Relaxed structures from a DFT study of interstitial B in SiC (P63mc)

They can include metastable forms and reference structures, such as a clean host or a free molecule. Learned potentials proposed many of the starting structures, and made any amorphous part.

A periodic cell (BC48Si48, charge -3), relaxed in r2SCAN with forces of up to 0.30 eV/Å left:
97
Lattice="0 0 10.0772 9.2335 5.3309 0 0 10.6619 0" pbc="T T T"
Si 6.14 5.289 0.03
Si 7.685 8.043 0.006
Si 7.732 13.523 0.044
Si 8.567 5.201 0.426
C 1.517 2.663 1.89
C 4.604 2.673 1.887
C 3.055 5.328 1.884
C 6.082 5.351 1.932
C 1.528 7.973 1.878
C 4.612 8.002 1.879
C 7.672 8.031 1.904
C 3.101 10.685 1.883
C 6.146 10.671 1.886
C 9.222 10.668 1.887
C 7.681 13.31 1.938
C 9.112 5.433 2.189
Si 1.484 9.814 2.32
Si 3.064 1.774 2.509
Si 1.521 4.447 2.504
Si 4.578 4.448 2.528
Si 7.618 4.436 2.55
Si 3.063 7.11 2.5
Si 6.137 7.117 2.531
Si 4.605 9.783 2.504
Si 7.677 9.801 2.52
Si 6.141 12.435 2.519
Si 9.224 12.441 2.516
Si 9.201 7.17 2.592
C 3.057 1.784 4.407
C 4.595 4.441 4.425
C 1.53 4.463 4.406
C 3.088 7.108 4.394
C 6.163 7.112 4.425
C 1.525 9.785 4.351
C 4.617 9.77 4.401
C 7.684 9.797 4.42
C 6.128 12.437 4.413
C 9.227 12.45 4.414
C 7.642 4.429 4.452
C 9.222 7.169 4.468
Si 1.531 2.694 5.05
Si 4.596 2.662 5.042
Si 3.068 5.342 5.04
Si 9.217 5.34 4.996
Si 1.55 8.025 4.993
Si 4.623 7.996 5.032
Si 3.055 10.648 5.002
Si 6.143 10.67 5.046
Si 9.229 10.682 5.047
Si 7.67 13.328 5.04
Si 6.142 5.328 5.061
Si 7.69 8.023 5.067
C 1.542 2.683 6.916
C 4.607 2.661 6.921
C 0.001 5.344 6.935
C 3.08 5.332 6.928
C 6.152 5.334 6.939
C 9.23 5.338 6.901
C 1.577 7.996 6.864
C 4.642 7.986 6.912
C 7.695 8.008 6.94
C 3.092 10.647 6.883
C 6.161 10.668 6.932
C 7.682 13.323 6.905
Si 0.028 8.862 7.482
Si 3.103 8.876 7.529
Si 1.562 11.547 7.523
Si 3.074 3.548 7.569
Si 6.15 3.55 7.557
Si 0.004 3.561 7.569
Si 1.546 6.238 7.569
Si 4.621 6.215 7.58
Si 7.7 6.225 7.582
Si 6.165 8.893 7.574
Si 4.611 11.544 7.569
Si 7.703 11.575 7.591
C 0.125 8.779 9.278
C 1.653 11.542 9.336
C 6.106 3.542 9.425
C 7.558 6.332 9.441
C 3.195 8.825 9.395
C 3.06 3.526 9.459
C 0 3.57 9.461
C 1.565 6.214 9.455
C 4.603 6.185 9.468
C 6.172 8.928 9.463
C 4.631 11.531 9.456
C 7.714 11.62 9.476
B 0.976 10.147 9.858
Si 1.513 2.6 10.059
Si 3.063 5.311 10.072
Si 0.007 5.372 10.07
Si 4.664 7.97 10.063
Si 1.605 8.056 10.062
Si 3.051 10.589 10.07
Si 6.176 10.705 10.072
Si 4.6 13.299 10.063

A periodic cell (BC48Si48, charge -2, atomic moments summing to 0.5 μB), relaxed in r2SCAN with forces of up to 0.27 eV/Å left:
97
Lattice="0 0 10.0772 9.2335 5.3309 0 0 10.6619 0" pbc="T T T"
Si 6.113 5.296 0.021
Si 7.693 8.034 0
Si 1.61 8.1 0.018
Si 3.086 10.599 0.008
Si 7.695 13.478 0.053
Si 8.53 5.127 0.343
C 1.522 2.656 1.884
C 4.604 2.671 1.888
C 3.053 5.328 1.884
C 6.089 5.345 1.923
C 1.534 7.978 1.895
C 4.615 7.998 1.88
C 7.679 8.016 1.894
C 3.113 10.681 1.895
C 6.152 10.665 1.886
C 9.225 10.667 1.887
C 7.678 13.305 1.939
C 9.134 5.381 2.096
Si 1.512 9.802 2.367
Si 3.069 1.772 2.512
Si 1.521 4.443 2.506
Si 4.578 4.446 2.526
Si 7.622 4.428 2.547
Si 3.068 7.107 2.509
Si 6.139 7.111 2.527
Si 4.616 9.777 2.511
Si 7.684 9.791 2.517
Si 6.138 12.429 2.525
Si 9.225 12.438 2.523
Si 9.208 7.141 2.558
C 3.06 1.781 4.406
C 4.593 4.439 4.422
C 7.649 4.43 4.444
C 1.527 4.455 4.406
C 3.082 7.109 4.405
C 6.161 7.108 4.418
C 9.222 7.142 4.439
C 1.527 9.782 4.363
C 4.619 9.767 4.405
C 7.686 9.789 4.415
C 6.131 12.436 4.418
C 9.225 12.448 4.42
Si 1.531 2.682 5.038
Si 4.595 2.662 5.04
Si 3.065 5.338 5.041
Si 9.22 5.334 5.005
Si 1.542 8.02 5.01
Si 4.623 7.994 5.031
Si 7.689 8.014 5.05
Si 3.062 10.65 5.007
Si 6.146 10.666 5.045
Si 9.227 10.676 5.045
Si 7.673 13.328 5.042
Si 6.138 5.327 5.052
C 1.538 2.683 6.91
C 4.603 2.663 6.92
C 3.073 5.337 6.929
C 6.147 5.333 6.931
C 9.228 5.348 6.906
C 1.554 8.007 6.898
C 4.638 7.988 6.91
C 7.695 8.008 6.927
C 3.089 10.651 6.888
C 6.161 10.67 6.932
C 9.232 10.675 6.934
C 7.684 13.33 6.918
Si 0.007 8.894 7.503
Si 3.105 8.879 7.536
Si 1.563 11.556 7.521
Si 0.002 3.562 7.563
Si 3.07 3.555 7.564
Si 6.141 3.552 7.555
Si 1.54 6.241 7.573
Si 4.615 6.219 7.572
Si 7.689 6.231 7.561
Si 6.164 8.893 7.566
Si 4.613 11.547 7.567
Si 7.699 11.573 7.585
C 1.659 11.55 9.349
C 6.1 3.542 9.426
C 7.563 6.311 9.424
C 3.203 8.837 9.399
C 0.081 8.895 9.354
C 3.055 3.543 9.456
C 0.003 3.571 9.458
C 4.595 6.194 9.462
C 1.548 6.252 9.459
C 6.18 8.921 9.457
C 4.638 11.539 9.456
C 7.715 11.623 9.475
B 1.054 10.177 9.899
Si 1.52 2.615 10.061
Si 3.053 5.331 10.072
Si 0.008 5.375 10.074
Si 4.667 7.974 10.065
Si 6.177 10.699 10.074
Si 4.593 13.306 10.066

A periodic cell (BC48Si48, charge -3), relaxed in HSE06 with forces of up to 0.20 eV/Å left:
97
Lattice="0 0 10.0772 9.2335 5.3309 0 0 10.6619 0" pbc="T T T"
Si 6.126 5.297 0.024
Si 7.682 8.045 0.006
Si 7.738 13.525 0.044
Si 8.579 5.22 0.433
C 1.517 2.66 1.891
C 4.607 2.674 1.888
C 3.054 5.326 1.886
C 6.087 5.35 1.927
C 1.526 7.976 1.876
C 4.61 8.003 1.881
C 7.669 8.033 1.905
C 3.098 10.686 1.881
C 6.145 10.674 1.887
C 9.223 10.667 1.889
C 7.685 13.315 1.94
C 9.102 5.439 2.207
Si 1.478 9.818 2.315
Si 3.067 1.776 2.508
Si 1.52 4.444 2.505
Si 4.582 4.449 2.527
Si 3.061 7.11 2.498
Si 6.136 7.116 2.53
Si 4.604 9.784 2.502
Si 7.676 9.801 2.52
Si 6.144 12.438 2.52
Si 9.225 12.44 2.516
Si 7.613 4.435 2.569
Si 9.196 7.177 2.601
C 1.524 9.786 4.347
C 3.06 1.784 4.407
C 4.594 4.442 4.425
C 1.53 4.462 4.407
C 3.088 7.109 4.391
C 6.161 7.114 4.423
C 4.616 9.77 4.4
C 7.683 9.797 4.421
C 6.128 12.437 4.414
C 9.228 12.448 4.413
C 7.642 4.428 4.471
C 9.223 7.174 4.476
Si 4.596 2.663 5.041
Si 3.068 5.342 5.04
Si 9.219 5.342 4.996
Si 1.55 8.027 4.987
Si 4.622 7.997 5.031
Si 3.053 10.648 4.998
Si 6.141 10.67 5.045
Si 9.228 10.682 5.045
Si 7.672 13.324 5.042
Si 1.536 2.693 5.052
Si 6.139 5.331 5.062
Si 7.687 8.023 5.068
C 1.545 2.681 6.919
C 4.61 2.661 6.921
C 0.002 5.34 6.933
C 3.076 5.33 6.927
C 6.148 5.335 6.941
C 9.229 5.337 6.899
C 1.579 7.99 6.857
C 4.639 7.989 6.912
C 7.694 8.009 6.943
C 3.098 10.647 6.879
C 6.162 10.668 6.931
C 7.683 13.319 6.907
Si 0.032 8.86 7.476
Si 3.099 8.876 7.528
Si 1.564 11.54 7.517
Si 3.076 3.548 7.57
Si 0.005 3.559 7.571
Si 1.544 6.236 7.57
Si 4.616 6.217 7.577
Si 7.7 6.223 7.58
Si 6.163 8.895 7.574
Si 4.614 11.544 7.57
Si 7.704 11.571 7.592
Si 6.153 14.212 7.559
C 0.129 8.77 9.267
C 1.657 11.538 9.331
C 6.113 3.546 9.428
C 7.551 6.334 9.441
C 3.194 8.824 9.393
C 3.061 3.52 9.459
C 0.001 3.565 9.463
C 1.564 6.205 9.454
C 4.589 6.192 9.463
C 6.17 8.929 9.462
C 4.64 11.535 9.455
C 7.718 11.618 9.474
B 0.979 10.142 9.856
Si 1.513 2.594 10.059
Si 3.06 5.304 10.071
Si 0.005 5.367 10.07
Si 4.663 7.972 10.063
Si 1.605 8.054 10.057
Si 3.055 10.588 10.066
Si 6.181 10.706 10.071
Si 4.606 13.301 10.063

A periodic cell (BC48Si48, charge -2, net moment 1 μB), relaxed in HSE06 with forces of up to 0.14 eV/Å left:
97
Lattice="0 0 10.0772 9.2335 5.3309 0 0 10.6619 0" pbc="T T T"
Si 6.093 5.305 0.014
Si 7.69 8.034 -0.001
Si 1.612 8.097 0.015
Si 3.093 10.605 0.005
Si 7.699 13.475 0.052
Si 8.532 5.14 0.342
C 1.523 2.65 1.885
C 4.611 2.674 1.886
C 3.054 5.328 1.885
C 6.095 5.344 1.917
C 1.532 7.978 1.894
C 4.612 8 1.884
C 7.677 8.012 1.893
C 3.113 10.684 1.894
C 6.154 10.666 1.888
C 9.226 10.662 1.889
C 7.683 13.307 1.939
C 9.132 5.378 2.103
Si 1.516 9.801 2.369
Si 3.076 1.776 2.512
Si 1.523 4.438 2.505
Si 4.583 4.448 2.525
Si 3.066 7.107 2.511
Si 6.137 7.11 2.526
Si 4.617 9.779 2.512
Si 7.684 9.786 2.517
Si 6.142 12.431 2.526
Si 9.226 12.433 2.523
Si 7.618 4.425 2.564
Si 9.207 7.141 2.559
C 3.063 1.781 4.407
C 4.593 4.441 4.421
C 1.528 4.452 4.405
C 3.079 7.111 4.406
C 6.156 7.11 4.418
C 9.223 7.141 4.44
C 1.526 9.782 4.363
C 4.619 9.768 4.406
C 7.687 9.785 4.416
C 6.133 12.435 4.419
C 9.227 12.443 4.419
C 7.65 4.428 4.461
Si 1.532 2.68 5.038
Si 4.598 2.664 5.039
Si 3.064 5.339 5.039
Si 9.221 5.333 5.009
Si 1.539 8.022 5.01
Si 4.62 7.996 5.033
Si 7.688 8.01 5.05
Si 3.06 10.651 5.005
Si 6.147 10.665 5.044
Si 9.228 10.673 5.044
Si 7.676 13.323 5.046
Si 6.137 5.33 5.053
C 1.54 2.68 6.911
C 4.606 2.665 6.92
C 3.067 5.336 6.926
C 6.139 5.335 6.933
C 9.228 5.35 6.908
C 1.552 8.004 6.897
C 4.632 7.993 6.911
C 7.692 8.009 6.928
C 3.094 10.654 6.886
C 6.162 10.67 6.931
C 9.231 10.669 6.933
C 7.686 13.329 6.922
Si 0.009 8.897 7.501
Si 3.099 8.883 7.536
Si 1.564 11.552 7.519
Si 0.003 3.558 7.564
Si 3.071 3.555 7.563
Si 6.144 3.554 7.556
Si 1.536 6.238 7.571
Si 4.607 6.221 7.568
Si 7.685 6.229 7.557
Si 6.16 8.896 7.565
Si 4.616 11.549 7.567
Si 7.701 11.57 7.583
C 0.087 8.893 9.35
C 1.661 11.549 9.348
C 6.108 3.547 9.428
C 7.552 6.312 9.42
C 3.2 8.841 9.399
C 3.057 3.54 9.454
C 0.004 3.563 9.457
C 1.543 6.248 9.456
C 4.576 6.205 9.456
C 6.178 8.921 9.456
C 4.65 11.545 9.454
C 7.721 11.618 9.471
B 1.057 10.176 9.903
Si 1.524 2.613 10.061
Si 3.045 5.328 10.071
Si 0.008 5.367 10.074
Si 4.664 7.979 10.067
Si 6.183 10.7 10.073
Si 4.598 13.31 10.064

A periodic cell (BC48Si48, charge -3), relaxed in DD-RSH-CAM with forces of up to 0.18 eV/Å left:
97
Lattice="0 0 10.0772 9.2335 5.3309 0 0 10.6619 0" pbc="T T T"
Si 6.122 5.299 0.022
Si 7.681 8.044 0.004
Si 7.735 13.521 0.044
Si 8.577 5.221 0.431
C 1.517 2.658 1.891
C 4.609 2.675 1.887
C 3.054 5.326 1.885
C 6.089 5.35 1.926
C 1.525 7.976 1.877
C 4.609 8.003 1.88
C 7.669 8.031 1.903
C 3.098 10.687 1.88
C 6.146 10.673 1.887
C 9.223 10.666 1.888
C 7.686 13.316 1.94
C 9.104 5.436 2.204
Si 1.481 9.817 2.318
Si 3.068 1.777 2.509
Si 1.521 4.443 2.504
Si 4.582 4.451 2.526
Si 3.06 7.109 2.499
Si 6.135 7.116 2.53
Si 4.604 9.785 2.502
Si 7.676 9.799 2.519
Si 6.145 12.438 2.52
Si 9.224 12.439 2.517
Si 7.613 4.436 2.571
Si 9.197 7.175 2.6
C 1.524 9.786 4.348
C 3.059 1.784 4.407
C 4.594 4.442 4.424
C 1.53 4.462 4.406
C 3.087 7.109 4.392
C 6.161 7.114 4.423
C 4.616 9.77 4.399
C 7.684 9.796 4.42
C 6.129 12.437 4.414
C 9.228 12.449 4.414
C 7.642 4.428 4.471
C 9.223 7.173 4.474
Si 4.597 2.664 5.041
Si 3.068 5.342 5.039
Si 9.219 5.342 4.997
Si 1.55 8.027 4.989
Si 4.622 7.997 5.031
Si 3.053 10.648 4.999
Si 6.142 10.67 5.044
Si 9.228 10.681 5.044
Si 7.672 13.325 5.043
Si 1.535 2.693 5.052
Si 6.139 5.331 5.062
Si 7.687 8.023 5.067
C 1.544 2.68 6.919
C 4.61 2.662 6.921
C 0.001 5.339 6.932
C 3.075 5.33 6.927
C 6.147 5.335 6.941
C 9.229 5.337 6.901
C 1.578 7.991 6.859
C 4.638 7.989 6.912
C 7.693 8.009 6.942
C 3.098 10.647 6.88
C 6.163 10.668 6.93
C 7.684 13.32 6.909
Si 0.032 8.861 7.478
Si 3.099 8.876 7.528
Si 1.565 11.541 7.518
Si 3.076 3.548 7.57
Si 0.005 3.558 7.57
Si 6.152 3.551 7.558
Si 1.543 6.236 7.57
Si 4.615 6.217 7.577
Si 7.699 6.223 7.578
Si 6.163 8.894 7.573
Si 4.615 11.545 7.569
Si 7.705 11.571 7.591
C 0.127 8.772 9.272
C 1.66 11.54 9.332
C 6.114 3.548 9.428
C 7.55 6.333 9.439
C 3.191 8.826 9.395
C 3.061 3.519 9.459
C 0.001 3.562 9.462
C 1.563 6.205 9.454
C 4.586 6.193 9.463
C 6.169 8.929 9.462
C 4.643 11.537 9.455
C 7.719 11.617 9.475
B 0.981 10.144 9.855
Si 1.514 2.596 10.059
Si 3.058 5.304 10.071
Si 0.005 5.365 10.069
Si 4.661 7.972 10.063
Si 1.605 8.05 10.058
Si 3.061 10.591 10.066
Si 6.182 10.705 10.07
Si 4.606 13.302 10.062

A periodic cell (BC48Si48, charge -2, net moment 1 μB), relaxed in DD-RSH-CAM with forces of up to 0.15 eV/Å left:
97
Lattice="0 0 10.0772 9.2335 5.3309 0 0 10.6619 0" pbc="T T T"
Si 6.09 5.306 0.012
Si 1.612 8.094 0.016
Si 3.098 10.607 0.005
Si 7.697 13.473 0.052
Si 8.53 5.142 0.341
C 1.524 2.649 1.885
C 4.612 2.674 1.886
C 3.054 5.328 1.885
C 6.096 5.345 1.915
C 1.531 7.978 1.895
C 4.611 8.001 1.884
C 7.678 8.01 1.893
C 3.113 10.684 1.893
C 6.155 10.666 1.887
C 9.226 10.661 1.889
C 7.684 13.308 1.939
C 9.134 5.376 2.102
Si 1.517 9.8 2.372
Si 3.077 1.777 2.512
Si 1.523 4.437 2.504
Si 4.583 4.449 2.524
Si 3.066 7.106 2.512
Si 6.136 7.11 2.526
Si 4.617 9.78 2.512
Si 7.684 9.785 2.517
Si 6.143 12.431 2.526
Si 9.226 12.432 2.524
Si 7.618 4.426 2.564
Si 9.207 7.14 2.559
C 3.063 1.781 4.407
C 4.593 4.441 4.421
C 1.528 4.452 4.404
C 3.079 7.111 4.407
C 6.156 7.11 4.418
C 9.223 7.14 4.439
C 1.526 9.783 4.364
C 4.619 9.769 4.406
C 7.687 9.785 4.415
C 6.134 12.435 4.419
C 9.227 12.444 4.42
C 7.65 4.429 4.46
Si 1.532 2.68 5.038
Si 4.598 2.664 5.039
Si 3.064 5.338 5.038
Si 9.221 5.333 5.01
Si 1.539 8.022 5.011
Si 4.62 7.996 5.033
Si 7.688 8.01 5.049
Si 3.061 10.651 5.006
Si 6.147 10.665 5.043
Si 9.228 10.672 5.043
Si 7.676 13.324 5.046
Si 6.137 5.33 5.053
C 1.54 2.679 6.911
C 4.606 2.666 6.919
C 3.067 5.336 6.926
C 6.138 5.336 6.932
C 9.228 5.351 6.91
C 1.551 8.004 6.899
C 4.631 7.994 6.912
C 7.691 8.01 6.928
C 3.095 10.654 6.887
C 6.162 10.67 6.93
C 9.231 10.669 6.932
C 7.686 13.33 6.923
Si 0.009 8.897 7.503
Si 3.099 8.883 7.536
Si 1.565 11.552 7.519
Si 0.002 3.557 7.563
Si 3.071 3.555 7.563
Si 6.144 3.554 7.555
Si 1.535 6.238 7.571
Si 4.606 6.222 7.568
Si 7.684 6.23 7.556
Si 6.16 8.896 7.565
Si 4.617 11.55 7.566
Si 7.701 11.57 7.583
C 1.663 11.549 9.349
C 6.109 3.549 9.427
C 7.55 6.312 9.419
C 3.198 8.843 9.4
C 0.087 8.894 9.354
C 3.057 3.54 9.454
C 0.004 3.562 9.457
C 1.542 6.248 9.456
C 4.574 6.206 9.456
C 6.177 8.921 9.456
C 4.652 11.546 9.454
C 7.722 11.617 9.471
B 1.059 10.176 9.904
Si 1.524 2.615 10.061
Si 3.043 5.327 10.071
Si 0.008 5.365 10.073
Si 4.663 7.979 10.067
Si 7.689 8.034 10.075
Si 6.184 10.699 10.073
Si 4.599 13.311 10.064
